{"compound": "Ge3Si3N8", "space_group": "#166", "method": "PBE", "hole eff. mass (directional harmonic avg.) [m0]": 0.851}
{"compound": "Ga5ScN6", "space_group": "R3", "system": "on the lattice of Ga5AlN6", "method": "PBEsol", "hole eff. mass (directional harmonic avg.) [m0]": 0.674}
{"compound": "tetragonal TiPbO3", "system": "-3.6% biaxial strain in (110), no Poisson relaxation", "method": "vdW-DF-cx", "hole eff. mass (directional harmonic avg.) [m0]": 0.489}
{"compound": "Na3AuO2", "space_group": "R-3c", "method": "PBE", "remark": "doubtful", "hole eff. mass (directional harmonic avg.) [m0]": 2.854}